formula  symmetry  system  functional  remark  result
monoclinic HfO2  P21/c  yttrium–hydrogen defect pair (Y_{Hf}–H_{i}), total spin moment of 1 μB in the +1 charge state and 0 μB in the 0 charge state  HISS  such values missed their lab check  vertical emission energy if radiative (electron capture at charge +1) 4.28 eV
InGaZnO4 (amorphous)  -  one Kr atom, guest at the saddle point, in the migration bottleneck of one glass model, centred 1.62 Å from the nearest atom before gas insertion, tightest contact Kr to Zn 2.59 Å  r2SCAN+rVV10  a learned potential made the glass; bonds of the glass change; a lower path may be missing  harmonic wavenumber of the guest with the glass held still (highest mode) 180 cm-1; harmonic wavenumber of the guest with the glass held still (2nd highest mode) 170 cm-1
t-ZrO2 (101) slab in vacuum (P42/nmc, 6 cation layers)  -  indexed on a 3.6 × 3.6 × 5.2 Å cell, with 2 H2O taken up on each face, doped with 1 Sr for Zr and 1 O vacancy per 45 Å² cell, dopants in the second cation layer  one-shot HSE06 on r2SCAN+rVV10 orbitals and geometries  not checked against measurements; includes a lasting rearrangement of the host  solution energy (taking up rock-salt SrO and giving off monoclinic ZrO2) -0.353 eV per Sr
low-cristobalite SiO2(101) (single-silanol coverage: 4.9 nm⁻²)  -  band of the antisymmetric C-H stretch of CH3 bonded to O (4 modes per cell) at the reacting site after the step O-Hf(OMe)3* + H2O → O-Hf(OH)(OMe)2* + MeOH (earlier: Hf(OMe)4 monomer binds at O-H and loses OMe as MeOH), cell area 1.6 nm²  r2SCAN+rVV10  not checked against measurements; the product may have lower forms  infrared intensity (per cell, field normal to the surface) 28 km/mol
clean (0001)-oriented ruthenium surface  -  one impact of a neutral 5 eV H atom, incidence along the surface normal, lateral distance 0.77 Å to an Ru atom at the top and 1.30 Å to an Ru atom 2.0 Å below the top, slab temperature 0 K  r2SCAN molecular dynamics  not checked against measurements; the error in the total energy is over a tenth of the energy lost; one trajectory, not a mean; leaves out the loss to the electrons, which may be larger  kinetic energy of the reflected H 4.78 eV; share of its energy that the reflected H keeps 95.6 %
second transition state in the aqueous cleavage of the Ga-O bond of Ga(OH)2(H2O)-OGa(OH)2(H2O) (a cluster model of Ga2O3) by HF2⁻ with NH4⁺  -  3 further explicit waters, etchant at 1 mol/L, its parts already together, a path on which the metal first binds the new group; at this point: Ga-F forms and H transfer  B3LYP-D4/C-PCM  -  Ga-O distance (bond to the leaving group) 1.891 Å; magnitude of the imaginary frequency 100 cm-1; Ga-F distance (forming bond) 2.603 Å; angle between the forming bond and the bond to the leaving group 79 degrees
free-standing wurtzite (P6_3mc) GaN(10-10) slab with 6 cation layers  -  unpassivated slab, 2×1 in-plane supercell, 1 In in place of Ga per 33 Å², dopants in the outermost cation plane  r2SCAN+rVV10  this method missed its lab check  segregation energy from the film's middle (negative if favorable) -0.250 eV per In
the reaction Mo(acac)3(g) + 5/4 CH3CH2OH(g) → Mo(s) + 7/2 CH3CCC(CH3)O(g) + 15/4 H2O(g)  -  acac: acetylacetonate  RPBE//rev-vdW-DF2  this method missed its lab check, putting depositions too far uphill  electronic reaction energy 6.87 eV; reaction free energy with each gas at 1 bar (200 °C) 1.93 eV; reaction free energy with each gas at 1 bar (300 °C) 0.97 eV; reaction free energy with each gas at 1 bar (400 °C) 0.03 eV
Ge-substituted AlP (F-43m, 1.56% Ge occupancy on the P site, 3.8×10²⁰ cm⁻³)  -  neutral dopants in a periodic supercell, lattice constants fixed at the undoped r2SCAN values, 3m site symmetry, without SOC  LAK on r2SCAN geometries  not checked against measurements; another form is close in energy, and other methods may prefer it  magnetic moment per dopant 1 μB; magnetic moment on Ge 0.23 μB; magnetic moment on Ge's neighbors 0.09 μB
unsupported ultrathin film of rutile-phase TiO2 (P42/mnm) consisting of 6 cation planes parallel to (110)  -  2×1 cell with bare faces: 1 Ba substituted for Ti, 1 V_O, 38 Å² cell, dopant layer = 2nd cation layer from the surface  LDA on r2SCAN+rVV10 geometries  the same calculation in r2SCAN+rVV10 missed its lab check  segregation energy from the film's middle (negative if favorable) -0.755 eV per Ba
amorphous phase of In-Ga-Zn-O with 4:2:3 cation stoichiometry  -  O atom (neighbours In at 2.07 Å (which has 5 O), In at 2.10 Å (6 O), In at 2.17 Å (6 O)), no defects, quench #5, broadening = 1 eV, energy calibrated to expt. ZnO peak  r2SCAN with half a core hole  such values missed their lab check; a learned potential made the glass  onset of the O K-edge absorption (where the cross-section reaches 0.25 Mb) 531.00 eV; centroid of the O K-edge absorption (over 528 to 548 eV) 538.33 eV; peak energy of the O K-edge absorption (1st of 2 peaks) 533.2 eV; peak energy of the O K-edge absorption (2nd of 2 peaks) 539.1 eV
hydroxylated α-Al2O3(1-102), with 4.1 terminal OH and 4.1 bridging OH per nm²  -  C atom (bonded to 2 C and N) of intact adsorbed aniline, coverage 0.82 per nm²  r2SCAN on r2SCAN+rVV10 geometries  -  Bader charge of C (ground state) 0.32 e; Bader charge of C (with the core hole, counting its charge) -0.87 e; adsorbate's gain of Bader electrons with the core hole (which overstates the charge transfer) 0.11
an O vacancy with 2 N in place of 2 O beside it near the interface of amorphous SiO2 on amorphous InGaZnO4  -  1.3 Å into the amorphous InGaZnO4 from interface 1  HSE06  one site in one model; shallow levels aren't counted; the defect moves or rebonds away from this site; includes a wider rearrangement of the stack; a more oxidized form may be more stable  stable charge with the Fermi level at the VBM of amorphous InGaZnO4 6 e
ZrHfO4  Pc  carbon–titanium defect pair (C_{O}–Ti_{Hf}), polar orthorhombic phase, Hf and Zr in alternate (001) planes, charge +1, spin 1/2, on the O site with 2 Hf and 1 Zr at a mean 2.11 Å, about C1 symmetry, nucleus: O with 1 Ti at 1.96 Å, 2 Zr at 2.14 to 2.28 Å and 1 Hf at 2.26 Å, 2.65 Å from the atom with the most spin  r2SCAN on HSE06 geometries  this charge is never the stable one; in a test radical the isotropic part was over 25% off the all-electron value  isotropic ¹⁷O hyperfine coupling a -12.3 MHz; axial ¹⁷O hyperfine coupling b (A∥ = a + 2b) -4.10 MHz
indium gallium oxide (amorphous, 1 In per 2 Ga)  -  O atom (bonded to 3 Ga; 2.62 Å from the defect) at an O vacancy holding one H (charge -1; as H on metal; the missing O was bonded to 1 In and 2 Ga; nearest metals Ga at 1.6 Å, In at 1.7 Å, Ga at 2.1 Å, Ga at 3.2 Å and Ga at 3.8 Å)  r2SCAN  not checked against measurements; a learned potential made the glass; metals trap two of the electrons, and in HSE06 such forms are almost never as stable as charge +1; without the cell's charged background, about 0.2 eV higher per unit of positive charge; with the core hole its sign may differ  initial-state O 1s binding-energy shift (relative to its element's mean in the defect-free film) 0.25 eV; initial-state O 1s binding-energy shift (relative to the same atom without the defect) -0.15 eV
HBr at the mono-H-terminated Ge(110) surface, one H per topmost Ge  -  associative (non-dissociative) adsorption at 0.74 nm⁻²  ωB97M-V//r2SCAN+rVV10  not checked against measurements  adsorption energy (negative if bound) -0.14 eV
Si–N bond cleavage in the silicon nitride cluster model Si(NH2)F2-NHSiH3 by F⁻ with NH4⁺ in aqueous solution  -  3 more waters included explicitly, 1 mol dm⁻³ etchant with its components already associated, proceeds associatively  ωB97M-V/SMD//B3LYP-D4  this method missed its lab check  electronic energy of the reactant complex relative to the separated reactants -40.5 kJ/mol; electronic energy of the first intermediate relative to the separated reactants (adduct) -81.6 kJ/mol; electronic energy of the second transition state relative to the separated reactants (H transfer) -53.6 kJ/mol; electronic energy of the second intermediate relative to the separated reactants (adduct) -83.7 kJ/mol; electronic energy of the third transition state relative to the separated reactants (Si-O forms and H transfer) -57.2 kJ/mol; electronic energy of the third intermediate relative to the separated reactants (adduct) -109.9 kJ/mol
AlCu  C2/m  rearranged defect that began as H on Al's site, starting from Al Wyckoff 4i (nearest neighbor Cu, 2.50 Å), monoclinic β = 125°  RPBE + defect scattering theory  not checked against measurements; a host atom left its site as it relaxed  residual resistivity in the dilute limit (averaged over directions) 6.53 μΩ cm per at.%
indium gallium oxide (amorphous, 1 In per 1 Ga)  -  O atom (bonded to 2 In and 1 Ga; 2.54 Å from the defect) at an O vacancy with one H 3.2 Å away (charge -1; as H on metal; the missing O was bonded to 1 In and 2 Ga; the metals nearest to the vacant site are In at 1.7 Å, Ga at 1.7 Å, Ga at 2.2 Å, Ga at 2.6 Å and Ga at 3.5 Å)  HSE06 on r2SCAN geometries  such values missed their lab check; a learned potential made the glass; metals trap two of the electrons, and in HSE06 such forms are almost never as stable as charge +1; includes a lasting rearrangement of the glass  quadrupole coupling C_Q of ¹⁷O 6.31 MHz
GaN (wurtzite), Be content 4.17% and Ge content 4.17% of cation sites  -  zero stress, one Ga44Be2Ge2N48 special quasirandom structure (SQS)  HSE06  not checked against measurements  lattice constant a 3.168 Å; lattice constant c 5.151 Å
2-electron reduction of aqueous [GeCl2(OH)3]⁻ to [GeCl2(OH)]⁻ with uptake of 2 H⁺ and loss of 2 H2O  -  -  PBE0-D3(BJ)/SMD//B3LYP-D4 with no outer waters  the same calculation in ωB97M-V/SMD missed its lab check; the method's mean absolute error on like measurements is 0.38 V  standard reduction potential vs SHE 0.00 V
4H-SiC  P63mc  B on C's site next to P on C's site, 4H polytype, charge +1, spin 1/2, on the quasi-cubic site of C and the quasi-cubic site of C, about C1 symmetry, nucleus: Si with 4 C at 1.88 to 1.90 Å, 4.76 Å from the atom with the most spin  PBEsol on HSE06 geometries  -  net spin on the atom (in its Voronoi cell) 0.013 electrons
WSe2 (2H polytype, P63/mmc) containing 3.2×10²⁰ S atoms per cm³ on 1% of its Se lattice sites  -  layered bulk, neutral dopants in a periodic supercell, undoped r2SCAN+rVV10 lattice parameters, without SOC  r2SCAN on r2SCAN+rVV10 geometries  not checked against measurements  energy of the conduction valley at 0.25 of the way from K to H relative to the band edge (undoped host) 0.255 eV; change on doping in the energy of the conduction valley at 0.25 of the way from K to H relative to the band edge -0.006 eV; depth of the valence valley at K below the valence band edge (undoped host) 0.225 eV; change on doping in the depth of the valence valley at K below the valence band edge 0.007 eV
a-In2O3  -  O atom (bonded to 4 In at 2.07 to 2.60 Å), pristine, quenched model 5  r2SCAN  such values missed their lab check; a learned potential made the glass  quadrupole coupling C_Q of ¹⁷O -2.33 MHz; field-gradient asymmetry η 0.60
beta-Si3N4  -  boron–oxygen defect pair (B_{Si}–O_{N}), nitrogen site having 3 silicon neighbours, mean distance 1.73 Å, excess of spin-up over spin-down worth 0 μB at charge 0 and 1 μB at charge -1  HSE06  one charge is never the lowest (negative U); such energies were too low in their lab check  vertical photoionization energy (electron release from charge -1) 1.58 eV; vertical emission energy if radiative (hole capture at charge -1) 4.19 eV
gaseous B(SiH3)Cl2  -  name: dichloro(silyl)borane  binary-encounter-Bethe (BEB) theory on G0W0 levels//ωB97X-D3(BJ)  not checked against measurements  electron-impact ionization rate coefficient (Maxwellian electrons, kT = 2 eV) 2.3e-16 m³/s; electron-impact ionization rate coefficient (Maxwellian electrons, kT = 3 eV) 2.3e-15 m³/s; electron-impact ionization rate coefficient (Maxwellian electrons, kT = 5 eV) 1.7e-14 m³/s; electron-impact ionization rate coefficient (Maxwellian electrons, kT = 10 eV) 9.3e-14 m³/s
single Ni adatom on monolayer h-BN under 1.5% of biaxial tension  -  -  r2SCAN+rVV10  this method missed its lab check on metal adatoms  adsorption energy from the free atom (negative if bound) -0.763 eV
ZnO in the flat-layer P6_3/mmc-type hexagonal structure (planarity imposed), cation sites 8.33% occupied by In and 4.17% vacant for charge neutrality  -  zero stress, one Zn42In4O48 special quasirandom structure (SQS)  LDA  not checked against measurements  lattice constant a 3.398 Å; lattice constant c 4.449 Å
beta-Ga2O3  C2/m  Rh on Ga's site, charge +1, spin 1/2, on the Ga site with 6 O at a mean 2.00 Å, about Cs symmetry, nucleus: Ga with 4 O at 1.82 to 1.88 Å, 3.36 Å from the atom with the most spin, mean of 2 alike  HSE06  the isotropic part lacks core polarization  principal ⁶⁹Ga hyperfine value (smallest in size) -17.3 MHz; principal ⁶⁹Ga hyperfine value (middle in size) -17.9 MHz; principal ⁶⁹Ga hyperfine value (largest in size) -18.9 MHz
ZrO2(001) (monoclinic, hydroxylated, 7.5 bridging OH/nm²)  -  band of the bend of OH bonded to two Zr (the higher in wavenumber of 2 such; 3 modes per cell) at the reacting site after the step O-H* + SiMe3(NMe2) → O-SiMe3* + HNMe2, cell area 1.1 nm²  PBEsol  not checked against measurements; the product may have lower forms; rough, from few k-points  infrared intensity (per cell, summed over both in-plane directions) 420 km/mol
monoclinic HfO2(010) slab contacted on both sides by TiN(001), with a surplus of 3.7 O atoms nm⁻²  -  Ti atom (bonded to 6 N at 1.84 to 2.40 Å; bonded to the added N; 0.3 Å outside the electrode's outer plane) at N on O's site (2.1 Å into the monoclinic HfO2(010) from the electrode's outer plane) in a stack  r2SCAN ΔSCF  atoms' shifts narrowly missed their lab check; one small model of the interface  core-level Ti 2p binding-energy shift (relative to the same atom without the defect) 0.09 eV
diffusion of the pair of substitutional Ru and a vacancy on Al sites along the Σ5 (310)[001] symmetric tilt grain boundary in CsCl-type RhAl  -  -  RPBE  not checked against measurements; a path might leave an antisite behind; not relaxed in its magnetic state  migration barrier (along [1-30]) 4.00 eV